Relaxed structures from a DFT study of P on Te's site in CdTe (F-43m)

They can include metastable forms, forms that only their symmetry keeps from distorting, and reference structures, such as a clean host or a free molecule. Many lattices were held, and may come from another functional. Learned potentials proposed many of the starting structures, and made any amorphous part.

A supercell with the defect (32 Cd, 1 P and 31 Te atoms, charge -1), relaxed in r2SCAN:
64
Lattice="0 0 13.1147 0 13.1149 0 -13.1149 0 0" pbc="T T T"
Cd -6.539 0.022 0.012
Cd -6.528 6.556 0.002
Cd -9.858 9.819 0.011
Cd -3.278 9.806 0.002
Cd -3.087 3.472 0.191
Cd -0.189 6.371 0.188
Te -4.88 1.677 1.616
Te -8.197 4.918 1.641
P -1.631 4.916 1.643
Te -11.512 8.161 1.616
Te -8.194 11.473 1.641
Te -1.64 11.476 1.641
Te -11.512 1.676 1.663
Te -4.875 8.153 1.673
Cd -0.186 3.465 3.093
Cd -3.088 6.368 3.087
Cd -9.859 0.023 3.258
Cd -3.283 0.03 3.274
Cd -6.535 3.285 3.273
Cd -9.866 6.561 3.274
Cd -6.54 9.818 3.261
Cd -0.007 9.814 3.273
Te -8.198 1.644 4.914
Te -1.617 1.676 4.882
Te -11.512 4.896 4.883
Te -4.881 4.943 4.881
Te -8.196 8.192 4.916
Te -1.664 8.16 4.882
Te -11.481 11.476 4.914
Te -4.913 11.474 4.916
Cd -6.559 0.009 6.55
Cd -0.022 0.023 6.535
Cd -9.859 3.3 6.535
Cd -3.283 3.284 6.528
Cd -6.539 6.547 6.536
Cd -0.006 6.561 6.529
Cd -3.268 9.819 6.537
Cd -9.845 9.837 6.55
Te -11.481 1.644 8.197
Te -4.913 1.642 8.199
Te -8.194 4.917 8.199
Te -1.64 4.918 8.198
Te -11.479 8.191 8.199
Te -4.91 8.188 8.203
Te -8.196 11.474 8.199
Te -1.638 11.474 8.2
Cd -9.845 0.008 9.836
Cd -6.557 9.835 9.838
Cd -3.268 0.021 9.855
Cd -6.54 3.298 9.855
Cd -0.007 3.285 9.859
Cd -9.857 6.546 9.854
Cd -3.278 6.556 9.867
Cd -0.019 9.819 9.854
Te -8.196 1.642 11.482
Te -1.664 1.677 11.513
Te -11.512 4.942 11.512
Te -4.875 4.885 11.52
Te -8.192 8.188 11.485
Te -1.607 8.154 11.519
Te -11.479 11.474 11.482
Te -4.91 11.47 11.485
Cd -0.006 0.029 13.112
Cd -9.866 3.284 13.112

A supercell with the defect (32 Cd, 1 P and 31 Te atoms, charge -1), relaxed in HSE06:
64
Lattice="0 0 13.1147 0 13.1149 0 -13.1149 0 0" pbc="T T T"
Cd -6.54 0.022 0.011
Cd -6.529 6.556 0.002
Cd -9.857 9.82 0.011
Cd -3.279 9.808 0.002
Cd -3.091 3.47 0.188
Cd -0.186 6.374 0.184
Te -4.882 1.676 1.617
Te -8.197 4.918 1.641
P -1.631 4.917 1.642
Te -11.51 8.163 1.618
Te -8.195 11.474 1.641
Te -1.64 11.475 1.641
Te -11.51 1.674 1.662
Te -4.878 8.156 1.671
Cd -0.183 3.463 3.096
Cd -3.091 6.371 3.089
Cd -9.858 0.021 3.26
Cd -3.282 0.029 3.275
Cd -6.535 3.284 3.275
Cd -9.865 6.56 3.275
Cd -6.541 9.819 3.262
Cd -0.005 9.814 3.275
Te -8.198 1.643 4.915
Te -1.618 1.674 4.884
Te -11.51 4.897 4.885
Te -4.882 4.941 4.882
Te -8.196 8.192 4.916
Te -1.662 8.162 4.884
Te -11.48 11.476 4.915
Te -4.914 11.475 4.916
Cd -0.02 0.022 6.536
Cd -9.858 3.298 6.537
Cd -3.282 3.284 6.529
Cd -6.54 6.547 6.536
Cd -0.005 6.56 6.53
Cd -3.269 9.819 6.537
Cd -6.558 0.007 6.551
Cd -9.844 9.836 6.551
Te -11.48 1.643 8.197
Te -4.914 1.642 8.199
Te -8.194 4.917 8.199
Te -1.64 4.917 8.198
Te -11.479 8.192 8.199
Te -4.911 8.189 8.202
Te -8.196 11.474 8.199
Te -1.639 11.474 8.199
Cd -9.844 0.007 9.837
Cd -6.556 9.834 9.839
Cd -3.269 0.021 9.854
Cd -6.541 3.296 9.854
Cd -0.006 3.283 9.859
Cd -9.857 6.547 9.853
Cd -3.279 6.556 9.865
Cd -0.018 9.82 9.853
Te -8.196 1.642 11.481
Te -1.663 1.675 11.511
Te -11.51 4.941 11.51
Te -4.878 4.888 11.517
Te -8.193 8.189 11.484
Te -1.61 8.157 11.516
Te -11.479 11.474 11.481
Te -4.911 11.471 11.484
Cd -0.006 0.029 13.113
Cd -9.865 3.284 13.113

A supercell with the defect (32 Cd, 1 P and 31 Te atoms, charge -1), relaxed in PBEsol:
64
Lattice="0 0 13.1147 0 13.1149 0 -13.1149 0 0" pbc="T T T"
Cd -6.54 0.022 0.011
Cd -6.529 6.556 0.002
Cd -9.857 9.819 0.011
Cd -3.278 9.807 0.002
Cd -3.09 3.469 0.188
Cd -0.186 6.374 0.185
Te -4.88 1.678 1.618
Te -8.197 4.918 1.641
P -1.631 4.916 1.642
Te -11.512 8.161 1.618
Te -8.194 11.473 1.641
Te -1.639 11.476 1.641
Te -11.513 1.676 1.661
Te -4.874 8.152 1.673
Cd -0.183 3.462 3.096
Cd -3.09 6.371 3.089
Cd -9.859 0.022 3.258
Cd -3.284 0.029 3.274
Cd -6.537 3.284 3.274
Cd -9.865 6.562 3.274
Cd -6.541 9.819 3.261
Cd -0.006 9.815 3.274
Te -8.198 1.644 4.914
Te -1.619 1.677 4.881
Te -11.513 4.898 4.882
Te -4.88 4.941 4.88
Te -8.195 8.191 4.916
Te -1.662 8.16 4.882
Te -11.481 11.477 4.914
Te -4.913 11.474 4.916
Cd -0.022 0.023 6.535
Cd -9.859 3.3 6.536
Cd -3.284 3.284 6.529
Cd -6.54 6.547 6.536
Cd -0.006 6.562 6.53
Cd -9.845 9.837 6.55
Cd -3.269 9.819 6.537
Cd -6.559 0.009 6.55
Te -11.481 1.644 8.196
Te -4.913 1.642 8.2
Te -8.194 4.917 8.199
Te -1.639 4.917 8.198
Te -11.479 8.191 8.2
Te -4.909 8.187 8.203
Te -8.196 11.474 8.199
Te -1.639 11.473 8.2
Cd -9.845 0.008 9.836
Cd -6.557 9.835 9.838
Cd -3.269 0.021 9.854
Cd -6.541 3.297 9.854
Cd -0.006 3.284 9.858
Cd -9.857 6.547 9.853
Cd -3.278 6.556 9.866
Cd -0.019 9.82 9.853
Te -8.195 1.642 11.482
Te -1.662 1.677 11.514
Te -11.512 4.94 11.512
Te -4.874 4.886 11.521
Te -8.192 8.187 11.486
Te -1.608 8.154 11.519
Te -11.479 11.474 11.482
Te -4.909 11.47 11.486
Cd -0.006 0.028 13.111
Cd -9.865 3.284 13.111

A supercell with the defect (32 Cd, 1 P and 31 Te atoms, charge -1), relaxed in RPBE:
64
Lattice="0 0 13.1147 0 13.1149 0 -13.1149 0 0" pbc="T T T"
Cd -6.54 0.02 0.01
Cd -6.524 6.556 0.003
Cd -9.856 9.82 0.01
Cd -3.278 9.802 0.003
Cd -3.088 3.469 0.191
Cd -0.186 6.371 0.188
Te -4.88 1.679 1.61
Te -8.198 4.918 1.64
P -1.63 4.915 1.643
Te -11.513 8.16 1.611
Te -8.194 11.473 1.641
Te -1.64 11.476 1.64
Te -11.514 1.677 1.667
Te -4.873 8.151 1.681
Cd -0.183 3.463 3.096
Cd -3.088 6.368 3.089
Cd -9.858 0.021 3.258
Cd -3.284 0.031 3.274
Cd -6.535 3.285 3.273
Cd -9.867 6.562 3.274
Cd -6.542 9.82 3.262
Cd -0.007 9.813 3.274
Te -8.198 1.645 4.913
Te -1.613 1.678 4.88
Te -11.514 4.891 4.881
Te -4.88 4.948 4.879
Te -8.197 8.192 4.916
Te -1.67 8.16 4.88
Te -11.481 11.476 4.913
Te -4.913 11.476 4.916
Cd -0.022 0.022 6.536
Cd -9.858 3.3 6.537
Cd -3.284 3.285 6.527
Cd -6.54 6.549 6.538
Cd -0.006 6.562 6.527
Cd -3.27 9.82 6.538
Cd -6.56 0.009 6.55
Cd -9.845 9.838 6.55
Te -11.481 1.645 8.197
Te -4.913 1.642 8.198
Te -8.194 4.917 8.199
Te -1.64 4.918 8.197
Te -11.479 8.191 8.198
Te -4.908 8.187 8.205
Te -8.196 11.474 8.199
Te -1.639 11.474 8.199
Cd -9.845 0.008 9.836
Cd -6.557 9.835 9.838
Cd -3.27 0.02 9.853
Cd -6.542 3.296 9.853
Cd -0.007 3.284 9.86
Cd -9.855 6.548 9.853
Cd -3.278 6.555 9.871
Cd -0.018 9.821 9.852
Te -8.197 1.642 11.482
Te -1.67 1.678 11.514
Te -11.513 4.947 11.512
Te -4.873 4.878 11.522
Te -8.189 8.187 11.486
Te -1.6 8.153 11.521
Te -11.479 11.475 11.482
Te -4.908 11.468 11.486
Cd -0.006 0.031 13.111
Cd -9.868 3.284 13.111
